Task: estimate the PBEsol result for orthorhombic NbPt₂ (Cmcm) (remark: without LO-TO splitting).
Answer: top zone-centre optical mode 208 cm-1

Task: estimate the r2SCAN result for orthorhombic Ca₂SnTe₃ (Immm) (+1% uniaxial strain along [010]).
Answer: maximum first-shell bond length around tin 3.224 Å and mean transverse normal strain -0.108 %

Q: What does Stillinger-Weber (force field) give for rhombohedral Hg₂Zn₄S₅Se (R3m) (+1% biaxial strain in the (0001) plane) (remark: without LO-TO splitting)?
A: The top zone-centre optical mode is 449 cm-1.

Experiment gives unstrained SrHfO3 (cubic perovskite, Pm-3m) a band gap of 6.1 eV.
Task: estimate the GLLB-SC result for tetragonal SrHfO3 (I4/mcm) (+3% biaxial strain in the (100) plane).
Answer: calculated band gap Eg 6.81 eV

Q: What does r2SCAN+D3(BJ) give for AgGaSnO4 (I-4)?
A: The average volume per atom is 16.1 Å^3/atom.

Q: What does r2SCAN+rVV10 give for monoclinic CdSn₂I₆ (C2/m) (+1% uniaxial strain along [100])?
A: The lattice parameter along the a axis is 16.18 Å, the length of lattice vector b is 4.373 Å, the unit-cell parameter c is 10.34 Å, the volumetric mass density is 5.199 g/cm^3, the average nearest-neighbor distance is 3.080 Å and the min. Cd–1NN distance is 3.007 Å.

Task: estimate the PET-OMat-S (machine-learned potential) result for tetragonal IrCu (P4mm).
Answer: bulk modulus 213 GPa

Measurements on Mg3P2 (Ia-3) find a formation enthalpy of -0.9631 eV/atom (298 K, relative to white phosphorus).
Task: estimate the LDA result for Mg3P2 (P-3m1).
Answer: E_form -0.66 eV atom⁻¹

Task: estimate the HSE06 result for tetragonal Zn₂SnGeN₄ (I4̄).
Answer: calculated band gap Eg 2.03 eV

Q: What does LDA+U give for Ba3InO (Pm-3m)?
A: The average volume per atom is 30.5 Å^3/atom.

Q: What does PBEsol give for tetragonal Ag₄I₃Br (I4̄2m)?
A: The Debye characteristic temperature from elastic data is 107.3 K.

Measurements on unstrained BeO (wurtzite, P63mc) find a band gap of 10.59 eV.
Task: estimate the HSE06 result for bromellite (BeO) (+2% uniaxial strain along [1-100]).
Answer: calculated minimum vertical band gap 9.408 eV

Q: What does LDA give for tetragonal Sr₂ScTaO₆ (I4/m) (remark: doubtful: it includes the strain energy of another functional's geometry)?
A: The E_form is -3.58 eV atom⁻¹.

Q: What does SevenNet-l3i5 (machine-learned potential) give for cubic Mg₄ScAg₃ (Im3̄m)?
A: The Debye characteristic temperature from elastic data is 231.7 K.

Q: What does PET-OMat-S (machine-learned potential) give for rhombohedral Ta₂Si₃C₄Ge (R3m) (at 6 GPa)?
A: The average volume per atom is 13.3 Å^3/atom.

Q: What does PBEsol give for orthorhombic Ca₂ScSe₃ (Immm) (on the lattice of Ca2LaSe3)?
A: The D(E) averaged from about 0.2 eV below to about 0.2 eV above EF is 0.488 states/eV per atom.